First-principles data

Formula, Symmetry, System, Functional, Remark, Result
hafnium orthosilicate, I41/amd, "pair made of F on the O site and P on the Si site (F_O–P_Si), charge +1, spin 1/2, about Cs symmetry, nucleus: F with 2 Hf at 2.08 to 2.22 Å and 1 O at 2.38 Å, part of the defect, 2.62 Å from the atom with the most spin", r2SCAN on HSE06 geometries, this charge is never the stable one, Voronoi spin population of the atom 0.000 electrons
reaction H2* + Cl* → HCl* + H* on Si-terminated TaSi2(10-12) precovered with 9.2 Cl per nm², -, simulation cell of 1.53 nm² in the surface plane, harmonic transition-state theory on RPBE//rev-vdW-DF2, "the surface itself rearranges; the layer rearranges into a lower form than its reference; the layer rearranges into a higher form than its reference, and a lower one may exist; an adsorbed state may be short-lived; the layer has a lower arrangement that the search missed; may include a further rebuilding of the surface; the layer is metastable", "log10 of the forward rate constant in s⁻¹ at 200 °C, per site at unit coverages -5.1; log10 of the forward rate constant in s⁻¹ at 300 °C, per site at unit coverages -2.6; log10 of the forward rate constant in s⁻¹ at 400 °C, per site at unit coverages -0.8"
θ-Al2O3, C2/m, "Mg on Al's site, charge +1, spin 1, on the Al site with 6 O at a mean 1.93 Å, about Cs symmetry, nucleus: O with 3 Al at 1.76 to 1.90 Å, 2.95 Å from the atom with the most spin, mean of 2 alike", r2SCAN on HSE06 geometries, -, ¹⁷O CQ 1.90 MHz; Voronoi spin population of the atom 0.057 electrons
"Br-adsorbed InP(110) (θ = 2.7 Br/nm², initially adsorbate-free surface)", -, "removal of one surface atom as InBr(g), lateral cell area of 1.47 nm²", RPBE//r2SCAN+rVV10, "not checked against measurements; a rebuilt layer, which a real surface needn't reach; an upper bound", "energy required for removal at the least strongly held site found, any ligands being taken from the surface 1.43 eV"
(111)-oriented polar orthorhombic HfO2 (space group Pca2_1) between short-circuited (0001)-oriented ruthenium electrodes, -, "6 cation planes thick, hcp Ru strained to fit the film, abrupt single-domain model, polarization counted from cubic fluorite, with 1 O added for each outermost cation at its top interface, polarized toward the top interface, at the interface that the polarization points toward", r2SCAN+rVV10, not checked against measurements, O(film)–Ru(electrode) contacts per unit interface area 26.7 per nm²; shortest contact distance between film O and electrode Ru atoms 1.99 Å; ⟨d⟩ of O(film)–Ru(electrode) contacts 2.05 Å; Hf(film)–Ru(electrode) contacts per unit interface area 13.4 per nm²; shortest contact distance between film Hf and electrode Ru atoms 3.53 Å; ⟨d⟩ of Hf(film)–Ru(electrode) contacts 3.67 Å
cobalt disilicide, Fm-3m, "F bound to the Si vacancy, F uptake from HF with H2 evolution, at a site bordered by 1 Si and 2 Co, counting the cost of creating the vacancy by moving one Si to its elemental phase", PBEsol on rescaled r2SCAN geometries, not checked against measurements, solution energy E_sol excluding zero-point energy 3.64 eV; energy of solution corrected for zero-point vibrations using r2SCAN frequencies 3.59 eV
extra rhodium atom in a borosilicate glass with four B to 15 Si atoms, -, "charge state -1, EF at midgap, averaged over the lowest-energy site of each cell", HSE06 on r2SCAN geometries, not checked against measurements; the glass is a bond-switching model, formation energy with μ_Rh set to the energy of an isolated Rh atom 0.68 eV
amorphous SiO2 with 4.1 OH per nm², -, "loss peak (mostly the bend of OH bonded to Si) in the infrared difference spectrum (after less before, reacting groups only, field normal to the surface, 20 cm-1 line width) of the step O-SiHCl2* + H2O → O-SiHCl(OH)* + HCl (earlier: SiHCl3 binds at O-H and loses Cl as HCl), 1.5 nm² cell", r2SCAN+rVV10, "such values missed their lab check in r2SCAN+rVV10; one small patch, and a learned potential made the glass; the product may have lower forms", band position (harmonic approximation) 994 1/cm
gas-phase reaction between Sn(CH3)4 and NH2 yielding Sn(CH2)(CH3)3 and NH3 by abstraction, -, -, r2SCAN-D4//ωB97X-D3(BJ), -, ΔH of reaction at 298 K -20.1 kJ mol⁻¹
amorphous In-Ga oxide (In:Ga = 1:1), -, "O atom (bonded to 3 In; 3.36 Å from the defect) at interstitial H (charge +1; as a hydroxyl; nearest metals Ga at 2.4 Å, Ga at 2.7 Å, In at 2.8 Å, In at 2.8 Å and In at 2.8 Å)", LAK on r2SCAN geometries, such values missed their lab check; a learned potential made the glass, C_Q (e²qQ/h) of ¹⁷O 4.68 MHz
bixbyite In2O3, Ia-3, "Hf on In's site next to Mg on In's site, charge 0, on the In site with 6 O at 2.13 to 2.23 Å and the In site with 6 O at 2.18 Å", r2SCAN meta-GGA, such values missed their lab check, "mean initial-state O 1s binding energy shift of 2 atoms at 3.5 Å from the defect centre, relative to the pristine crystal -0.51 eV; initial-state chemical shift of the oxygen 1s binding energy for one atom 3.6 Å from the centre of the defect, referenced to the perfect lattice 0.06 eV"
"the aqueous conversion of [La(C6H5O7)(OH)(H2O)5]⁻ (square antiprismatic, singlet, ligand bound by 2 carboxyl O, protonated at alcohol O) to [La(C6H5O7)(OH)(H2O)3]⁻ (pentagonal bipyramidal, singlet, ligand bound by 1 alcohol OH and 2 carboxyl O, protonated at coordinated alcohol O)", -, "balanced by liquid water; ligand, in any protonation state: citrate", r2SCAN-D4/SMD//B3LYP-D4 with no outer waters, not checked against measurements, standard ΔG at 25 °C -13.6 kJ mol⁻¹
hafnium diboride, P6/mmm, "AlB2-type crystal, [-12-10] shear loading on (10-10), cell otherwise free to relax", r2SCAN meta-GGA, -, volume strain εV under 1.4% applied shear strain 0.0 %; volume strain εV under 3.5% applied shear strain 0.1 %; volume strain εV under 7% applied shear strain 0.4 %; volume strain εV under 10.5% applied shear strain 0.9 %; volume strain εV under 14% applied shear strain 1.6 %; volume strain εV under 17.5% applied shear strain 2.6 %
the reaction CH3OH* → CH2OH* + H* on Ir(111) precovered with 1.9 hfac per nm², -, "1.61 nm² cell, hfac: hexafluoroacetylacetonate", r2SCAN+rVV10//rev-vdW-DF2, the same calculation in rev-vdW-DF2 missed its lab check on clean surfaces' barriers, "forward barrier Ea,fwd, referenced to the adsorbed reactant 0.98 eV; reverse activation energy relative to the separately adsorbed products 0.98 eV"
rhenium, P63/mmc, "freestanding NW (wire axis ∥ [10-10], D = 0.48 nm), longitudinal transport at 300 K, 6 atoms per period", r2SCAN meta-GGA, "not checked against measurements; magnetic here, unlike the bulk, perhaps spuriously; functionals differ widely on its moments; another spin state competes; another spin state is nearly tied, and may conduct very differently", conductance in the ballistic limit 1.53 G₀; ballistic conductance normalised to cross-sectional area 0.641 ×10¹⁵ S/m²; conductance per unit cross section relative to bulk in the ballistic limit 0.576; fraction of bulk conductivity at the same constant scattering time 0.354; majority-spin ballistic conductance fraction G_maj/(G_maj + G_min) 35 %
carbon, Fd-3m, "substitutional In (In_C), charge 0, spin 1/2, about C3v symmetry, nucleus: C with 4 C at 1.52 to 1.54 Å, 3.66 Å from the atom with the most spin, mean of 3 alike", PBEsol on HSE06 geometries, -, carbon-13 contact hyperfine coupling 5.49 MHz; axial component b of the carbon-13 hyperfine tensor (A∥ = a + 2b) 1.59 MHz; Voronoi spin population of the atom 0.010 electrons
an O vacancy near the interface of monoclinic ZrO2(001) on amorphous SiO2, -, "0.6 Å into the amorphous SiO2 from interface 2, at a site bonded to 1 Si + 1 Zr", HISS, one site in one model; the same calculation in HSE06 missed its lab check, Fermi level above the monoclinic ZrO2 VBM at which charge states 0 and -1 have equal formation energy 5.68 eV
gallium(III) nitride, -, "pair made of Mn on the Ga site and a missing N atom (Mn_Ga–v_N), charge -1, spin 2, about C1 symmetry, nucleus: N with 4 Ga at 1.92 to 1.96 Å, 3.64 Å from the atom with the most spin", r2SCAN on HSE06 geometries, may be spin-contaminated; in a test radical the isotropic part was over 25% off the all-electron value, ¹⁴N isotropic hyperfine coupling constant -3.80 MHz; dipolar hyperfine coupling T of ¹⁴N (A∥ = A_iso + 2T) -0.18 MHz
Al(hfac)Cl2 adsorbed on Al/Cu-terminated θ-CuAl2(101), -, hfac: hexafluoroacetylacetonate, rev-vdW-DF2, the surface itself rearranges, longest intra-adsorbate C-C bond length 1.52 Å; max. C-F bond length (adsorbate) 1.37 Å
the gas-phase ligand exchange SiHCl3 + Si(CH3)3(N(CH3)2) → SiHCl2N(CH3)2 + SiCl(CH3)3, -, -, ωB97X-D3(BJ), -, "Si-N distance (new bond, first product) 1.69 Å; Mayer's bond order for the new silicon-nitrogen bond in the first-listed product 1.24; partial atomic charge (Hirshfeld) on Si in product 1 0.37 e; r_Si–Cl (new bond in product 2) 2.08 Å; Mayer bond order of the new Si-Cl bond in the second product 1.09; partial atomic charge of silicon in the second product (Hirshfeld method) 0.39 e"
monoclinic zirconium dioxide, -, "pair made of C on the O site and Cl on the O site (C_O–Cl_O), charge state 0, total spin 1/2, O sites with CN = 4 (avg. O–Zr 2.21 Å) and CN = 3 (avg. 2.09 Å), point group ≈ C1", HSE06 hybrid DFT, this charge is never the stable one, combined contribution of all carbon atoms to the net spin magnetisation 0.66 electrons; combined contribution of all chlorine atoms to the net spin magnetisation 0.09 electrons; combined contribution of all oxygen atoms to the net spin magnetisation 0.09 electrons; combined contribution of all zirconium atoms to the net spin magnetisation 0.16 electrons
Mo(PhMe)2 adsorbed on Mo(110) precovered with 9.1 H per nm², -, 1.75 nm² cell, rev-vdW-DF2, this method missed its lab check on clean surfaces, adsorbate binding energy (negative = attractive) -1.74 eV; change in E_ads with respect to the pristine surface (positive = less strongly bound) 0.32 eV
the aqueous cleavage of the Zn-Te bond of Zn(OH)(H2O)2-TeH (a cluster model of ZnTe) by OH⁻, -, "3 further explicit waters, etchant at 1 mol/L, hydrolysis", PBE0-D3(BJ)/SMD//B3LYP-D4, "this method missed its lab check; the metal has fewer neighbors than in many solids, so may react far more easily than its film; the metal may hold too few waters; ωB97M-V's barriers on metals are below measured ones", "Gibbs free energy of activation ΔG‡ at 25 °C for the greatest climb from the reactants or any previously reached minimum 44.4 kJ mol⁻¹; log10 k (Eyring, per bond, k in s⁻¹, 25 °C, 1 M etchant) 5.0"
Cu, Fm-3m, "in tension along [211], other stresses relaxed", r2SCAN meta-GGA, -, bond length d of the most stretched Cu–Cu pair at a tensile strain of 0% 2.527 Å; bond length d of the most stretched Cu–Cu pair at a tensile strain of 1% 2.543 Å; bond length d of the most stretched Cu–Cu pair at a tensile strain of 2.5% 2.568 Å; bond length d of the most stretched Cu–Cu pair at a tensile strain of 5% 2.611 Å; bond length d of the most stretched Cu–Cu pair at a tensile strain of 7.5% 2.656 Å
α-AlF3(01-12) with one added AlF3 unit, -, "ligand transfer F* + Si(CH3)3(NMe2) → NMe2* + SiF(CH3)3, which hands NMe2 to the added Al atom (originally bonded to 5 F), 1.92 nm² cell", r2SCAN+rVV10, the product has a lower form, length of the newly formed N-Al bond in the product 1.75 Å
Cu substituting for Mo at the coincidence interface of tetragonal MoSi2(110) with O-terminated α-quartz SiO2(0001), -, "one solute atom per 1.59 nm², matched at 9:7 surface cells, rotated by 19°, SiO2 strained by 4.4% and 4%", r2SCAN meta-GGA, "not checked against measurements; an idealized interface, with no sites tried inside the SiO2; the partner has distorted", "ΔE_seg for the lowest-energy segregation site, bulk MoSi2 substitutional reference (negative = attractive) -3.21 eV"
ZrB2, P6/mmm, "Ga migration by the vacancy mechanism, on Zr's site, paired with a vacancy of Zr", r2SCAN meta-GGA, not checked against measurements; may not be converged with the cell's size, solute–vacancy binding energy (positive = attractive) 0.51 eV
baddeleyite-type hafnia, -, "pair made of Lu on the Hf site and Y on the Hf site (Lu_Hf–Y_Hf), charge -1, spin 1/2, about C1 symmetry, nucleus: Hf with 7 O at 2.04 to 2.26 Å, 3.91 Å from the atom with the most spin", HSE06 hybrid DFT, this charge is never the stable one; the isotropic part lacks core polarization, isotropic hyperfine coupling constant of ¹⁷⁷Hf -2.65 MHz; ¹⁷⁷Hf anisotropic hyperfine parameter b (A∥ = a + 2b) -0.05 MHz
"bare Si(111), with adatoms and rest atoms (2×2)", -, "surface Si atom (bonded to 4 Si; 2.1 Å below the adsorbate-free surface's top heavy atom; one of 2 alike) beside reacted HF (split into F (on Si) and H (on Si)), coverage 0.65 per nm²", PBEsol ΔSCF on r2SCAN+rVV10 geometries, the real surface's full reconstruction is left out; other products may be lower, binding energy Eb of the silicon 2p3/2 level with respect to the vacuum level of the surface without adsorbates (calibrated to one measured line) 104.09 eV; Si 2p3/2 relative binding energy (substrate line set to zero) -0.14 eV
"three-coordinated Ge defect (2 × Ge, 1 × O neighbors) near the interface of Ge(001) with GeO2", -, "0.9 Å into the Ge from interface 1, total charge 0, reaction: Ge• + HF → Ge-F + H", HSE06 hybrid DFT, "one path at one site in one model; a route with other bond changes is lower; the path isn't fully converged; the climb out of an intermediate well exceeds this barrier; more than one step, with one saddle converged; the path dips below its end; not checked against measurements", "Ea,rev 0.21 eV"
"2×1-reconstructed Si0.5Ge0.5(100) surface, one Cl per dimer atom", -, "etch step (*GeCl)(*Si)2SiCl + Cl(g) → (*Si)2SiCl2 + *GeCl• (Cl• breaking the Si-Ge dimer bond, from the Si side), one Si whose initial neighbour distances are Cl 2.05, Si 2.35, Si 2.36, Ge 2.47 Å, in a 1.22 nm² cell", HSE06-D3(BJ)//r2SCAN+rVV10, not checked against measurements; one random arrangement of the alloy; without the halogen atom's spin-orbit coupling, initial-state adsorption energy E_ads (negative values indicate binding) -0.20 eV; reaction energy from the separated reactants to the product -1.87 eV
Al_Sn in free-standing puckered monolayer SnSe, -, -, r2SCAN+rVV10, the same atoms are lower as another defect; such values missed their lab check, E(0/-) - E_VBM 1.06 eV; E_CBM - E(0/-) 0.33 eV; (0/-1) transition level referenced to vacuum -3.59 eV